Computed values

When self-trapped holes (a peroxide at charge +2) in amorphous Ga-Zn oxide (Ga:Zn = 1:5) (on atoms within a few Å of an O site at the top of the valence band, originally bonded to Zn at 1.91 Å, Zn at 1.92 Å, Zn at 2.06 Å, Zn at 2.08 Å) is calculated with DD-PBE0 (remark: a learned potential made the glass; not checked against measurements, and a related check on crystals missed; one site in one model), the (2+/0) defect level below the bottom of the conduction band is 2.60 eV and the (2+/0) defect level above the top of the valence band is 0.99 eV. We ran PBEsol on the vanadium interstitial in α-quartz SiO2 (space group P3_221) (at the global minimum of its migration energy profile) (remark: not checked against measurements) and found that its V_rel (q = +2, E_F = VBM) is 4.4 Å3 and its relaxation volume for q = +2, E_F at the CBM is 29.4 Å3. When the ZnF + OH dissociation channel of the isolated ZnF(OH) molecule is calculated with PBE0-D3(BJ)//ωB97X-D3(BJ) (remark: not checked against measurements), the BDE(0 K) is 3.97 eV. We ran r2SCAN+rVV10 on a 4-layer stack of InSe in AbbA BccB CaaC AbbA stacking (sites lettered from the bottom, anions in capitals, in an applied vertical field D/ε0, positive upward, atoms held fixed, steps are vacuum above minus below, without the applied field's own drop) (remark: not checked against measurements) and found that its potential step at an applied field of -2 V/nm is -5779.0 mV, its potential step at an applied field of -1 V/nm is -2891.4 mV, its potential step at an applied field of -0.4 V/nm is -1156.9 mV, its potential step at an applied field of 0 V/nm is -1.8 mV, its potential step at an applied field of 0.4 V/nm is 1153.3 mV and its potential step at an applied field of 1 V/nm is 2887.3 mV. We ran r2SCAN+rVV10 on (1-ethyl-1,4-cyclohexadiene)(ethylbenzene)ruthenium adsorbed on a full inhibitor layer of trimethoxy(propyl)silane (bound by Si(nPr)(OMe)3 → SiC5H13O2* + CH3O*; 1.7 per nm²), less one molecule per cell, on bare TiN(100) surface (surface cell area 1.78 nm²) (remark: not checked against measurements) and found that its adsorption energy of the intact molecule, negative when bound is -1.19 eV. When the initial uptake of Ge2H6 with no inhibitor on bare Si0.5Ge0.5(100), with buckled dimers (p(2×2)) versus amorphous SiO2 with 4.1 OH per nm² (precursor at 10 Pa) is calculated with transition-state theory on HSE06-D3(BJ)//r2SCAN+rVV10 (no better than guessing on published processes) (remark: r2SCAN+rVV10 missed its lab check on sticking probabilities; first steps on ideal surfaces, not a film's selectivity; one patch of a glass that a learned potential made; the limits are for a further step that takes 1 s or no time; the slab has a lower form; this approach missed its lab check on selectivity; uptake on bare SiGe may be too low), the lower limit of [log10 R_uptake(bare SiGe) − log10 R_uptake(SiO2)] at 500 °C is 9.4, the lower limit of [log10 R_uptake(bare SiGe) − log10 R_uptake(SiO2)] at 600 °C is 7.9, the log10 uptake rate ratio (bare SiGe over SiO2, 500 °C, upper bound) is 11.0 and the log10 uptake rate ratio (bare SiGe over SiO2, 600 °C, upper bound) is 9.7. When 4H-SiC (P63mc) doped with 3.8×10²⁰ cm⁻³ P (0.781% of the Si sublattice) (uncharged dopants in a regular array, each on a quasi-cubic site next to 4 carbon atoms, r2SCAN lattice as before doping, 3m symmetry at the dopant, SOC ignored) is calculated with r2SCAN (remark: not checked against measurements; another form is close in energy, and other methods may prefer it), the free-electron density normalized to the dopant density (n/N_dop) is 1. We ran r2SCAN on an O atom (bonded to 1 Ga and 2 Zn; 2.82 Å from the defect) at an O vacancy holding two H (charge 0; as two H on metals; the missing O was bonded to 2 In, 1 Ga and 1 Zn; nearest metals In at 2.1 Å, In at 2.1 Å, Ga at 2.3 Å, Zn at 2.8 Å and Ga at 3.3 Å) in amorphous indium gallium zinc oxide with an atomic ratio of In:Ga:Zn = 3:1:2 (remark: such values missed their lab check; a learned potential made the glass; includes a lasting rearrangement of the glass) and found that its NQCC C_Q for ¹⁷O is -3.10 MHz and its quadrupolar asymmetry parameter η_Q is 0.47. When the polar dissociation of an isolated YOBr molecule to YBr⁺ and O⁻ by electron impact is calculated with ωB97M-V//ωB97X-D3(BJ) (remark: not checked against measurements), the thermochemical threshold E_th(0 K) is 11.68 eV. When a Ga atom (bonded to 5 O; 3.83 Å from the defect) at an O vacancy holding one H (charge -1; as H on metal; the missing O was bonded to 4 In; nearest metals In at 2.0 Å, In at 2.1 Å, In at 2.2 Å, In at 2.8 Å and Ga at 3.3 Å) in indium gallium oxide (amorphous, 1 In per 2 Ga) is calculated with HSE06 on r2SCAN geometries (remark: such values missed their lab check; a learned potential made the glass; metals trap two of the electrons, and in HSE06 such forms are almost never as stable as charge +1; the sign means little, as η is near 1), the ⁷¹Ga quadrupole coupling constant (C_Q) is -9.1 MHz. When C adatom overlayer on Rh(111) (supercell area of 1.01 nm²) is calculated with rev-vdW-DF2, the work function at a coverage of 11.9 per nm² is 6.09 eV and the mean Bader partial charge summed over each adsorbate, at 11.9 adsorbates per square nanometer is -0.26 e. When a defect pair of an oxygen vacancy and the hydrogen interstitial (V(O)–H(i)) in rutile SnO2 (charge +1, atom: O with 3 Sn at 2.05 to 2.10 Å, 2.6 Å from the defect) is calculated with r2SCAN (remark: the H fills the vacancy), the ground-state Bader charge of O is -1.26 e and the change in O Bader charge relative to the perfect crystal is 0.03 e.